Simulation summary

When a Ga atom (bonded to 4 O; 2.84 Å from the defect) at interstitial H (charge -1; as a hydroxyl; nearest metals In at 2.6 Å, In at 2.6 Å, Zn at 2.7 Å, In at 2.8 Å and In at 2.8 Å) in In-Ga-Zn oxide (amorphous, 4:1:1 metal atomic ratio) is calculated with r²SCAN (remark: such values missed their lab check; a learned potential made the glass; metals trap two of the electrons, and in HSE06 such forms are almost never as stable as charge +1), the quadrupole coupling C_Q of ⁷¹Ga is 10.5 MHz and the field-gradient asymmetry η is 0.41. We ran HSE06 on r2SCAN geometries on a Ga atom (bonded to 4 O; 2.75 Å from the defect) at an O vacancy (charge 0; the missing O was bonded to 2 Ga and 1 Zn; nearest metals Zn at 1.4 Å, Ga at 1.7 Å, Ga at 2.8 Å, Ga at 3.6 Å and In at 3.7 Å) in low-density a-InGaZnO4 (ρ = 5.24 g/cm³) (remark: such values missed their lab check; a learned potential made the glass) and found that its quadrupole coupling C_Q of ⁷¹Ga is 17.5 MHz. When a Ga atom (bonded to 4 O; 3.70 Å from the defect) at interstitial H (charge -1; as H on metal; nearest metals Ga at 1.6 Å, Ga at 2.0 Å, Ga at 2.8 Å, In at 3.2 Å and In at 3.2 Å) in amorphous oxide of In and Ga in the atomic ratio 1:1 is calculated with HSE06 on r2SCAN geometries (remark: such values missed their lab check; a learned potential made the glass; usually not the lowest form at this charge), the quadrupole coupling C_Q of ⁷¹Ga is 30.8 MHz. When a Ga atom (bonded to 4 O at 1.82 to 1.87 Å) (the highest in coupling of 3 such) in amorphous Ga2O3 (defect-free, quenched sample 2) is calculated with r²SCAN (remark: such values missed their lab check; a learned potential made the glass), the quadrupole coupling C_Q of ⁷¹Ga is 18.5 MHz and the field-gradient asymmetry η is 0.44. We ran LAK on r2SCAN geometries on a Ga atom (neighbours O at 1.88, 1.94, 1.97 and 1.98 Å; H at 1.68 Å; nearest metal Ga at 2.81 Å; 1.68 Å from the defect) at interstitial H (charge -1; as H on metal; nearest metals Ga at 1.7 Å, Ga at 2.0 Å, Ga at 2.5 Å, Zn at 2.9 Å and Ga at 3.1 Å) in amorphous oxide of Ga and Zn in the atomic ratio 5:1 (remark: such values missed their lab check; a learned potential made the glass; usually not the lowest form at this charge) and found that its quadrupole coupling C_Q of ⁷¹Ga is -10.4 MHz and its field-gradient asymmetry η is 0.76. We ran r²SCAN on a Ga atom (bonded to 4 O; 2.36 Å from the defect) at interstitial H (charge +1; as a hydroxyl; nearest metals Ga at 2.4 Å, Zn at 2.6 Å, Zn at 2.7 Å, Zn at 2.8 Å and Ga at 3.2 Å) in In-Ga-Zn oxide (amorphous, 1:3:6 metal atomic ratio) (remark: such values missed their lab check; a learned potential made the glass) and found that its quadrupole coupling C_Q of ⁷¹Ga is 12.0 MHz and its field-gradient asymmetry η is 0.80. When a Ga atom (bonded to 4 O; 3.48 Å from the defect) at interstitial H (charge +1; as a hydroxyl; nearest metals In at 2.4 Å, Ga at 2.5 Å, Ga at 2.6 Å, Ga at 2.8 Å and Ga at 3.0 Å) in In-Ga-Zn oxide (amorphous, 1:4:1 metal atomic ratio) is calculated with r²SCAN (remark: such values missed their lab check; a learned potential made the glass), the quadrupole coupling C_Q of ⁷¹Ga is 12.1 MHz and the field-gradient asymmetry η is 0.39. We ran HSE06 on r2SCAN geometries on a Ga atom (bonded to 4 O; 3.90 Å from the defect) at an O vacancy holding one H (charge -1; as H on metal; the missing O was bonded to 2 In and 2 Ga; nearest metals In at 2.0 Å, In at 2.3 Å, Ga at 2.3 Å, Ga at 2.3 Å and In at 2.9 Å) in In-Ga-Zn oxide (amorphous, 3:2:1 metal atomic ratio) (remark: such values missed their lab check; a learned potential made the glass; it may ionize in a larger cell; metals trap two of the electrons, and in HSE06 such forms are almost never as stable as charge +1; the sign means little, as η is near 1) and found that its quadrupole coupling C_Q of ⁷¹Ga is -16.7 MHz.